DFT results

According to r²SCAN+U, the (011) surface of NaCr2Tc4O5F13 in C2 (remark: may be polar) has an E_surf of 0.98 J/m2.
At the r²SCAN+U level, Mn₃O₆W in R3̄, #148 shows a calculated bandgap energy of 2.16 eV.
According to r²SCAN+U, CuF₆KNi (110) in P4/nmm, #129 (remark: may be polar) has an E_surf of 0.58 J/m2.
At the r²SCAN+U level, Fe2W3O12 in Pc shows an E_f of -2.00 eV atom⁻¹.
At the r²SCAN+U level, AlCuO₃ in Fddd, #70 shows an E_f of -1.85 eV atom⁻¹.
At the PET-OMat, harmonic, on a structure that the potential relaxed and DFT didn't level, MgSc₅Si in P2₁/m, #11 shows a MLIP-predicted lowest ω_opt(Γ) (< 0 if imaginary) of 33 cm^-1, a MLIP highest zone-center phonon frequency without the non-analytical correction of 296 cm^-1, a MLIP-predicted frequency of the softest cell-doubling mode (negative for an unstable mode) of -30 cm^-1, a wavenumber of the largest imaginary mode from a machine-learned force field (written as negative, 0 if absent) of -30 cm^-1 and a MLIP maximum phonon frequency of 316 cm^-1.
According to DFT (r2SCAN), Fe₂SiTa₃ in C2, #5 (remark: the magnetic order is undecided) has a magnetic moment per atom of 0.23 μB/atom.
At the derived from diffusion Monte Carlo on cohesion (with LDA's fixed nodes) and from the RPA on formation and cohesion (on r²SCAN's orbitals) level, anti-Ruddlesden–Popper As₂Ca₄O shows a RPA underbinding in the cohesive energy of 0.27 eV atom⁻¹.
According to r²SCAN+rVV10, NbScSe₄ in P1, #1 has a density ρ of 5.25 g cm⁻³, an energy above the lowest-energy combination of other phases of 87 meV/atom, an E_coh per atom of 4.89 eV atom⁻¹ and a N(EF) of 0.37 per eV per atom.
At the DFT (r2SCAN) level, B₂C₆Mg in P3̄1m, #162 shows a magnetic moment per atom of 0.00 μB/atom.
At the r²SCAN+rVV10 level, As₂Be₄S in P4̄m2, #115 shows an E_f of -0.45 eV atom⁻¹.
According to r²SCAN+U, Cu₂GeO₄ in P4/nmm, #129 has a volume of 12.4 Å^3/atom.
At the DFT (r2SCAN) level, In₂NiV₅ in I4/mcm, #140 shows a K0 of 102 GPa.
At the DFT (r2SCAN) level, As₆Ca₄O₁₉ in I23, #197 shows a volume of 11.3 Å^3/atom.
At the DFT (r2SCAN) level, CoF₄Li in P2₁/c, #14 shows a shear modulus G of 35 GPa and a tensile modulus of 89 GPa.
According to DFT (r2SCAN), Be₄N₄Si in Pmm2, #25 has a K0 of 234 GPa.